rev-vdW-DF2 run on GaAlIn₂P₂Sb₂ (Pm, No. 6) finished: mixing enthalpy with respect to Pm InGaPSb and Pm InAlPSb = 1.054 meV atom⁻¹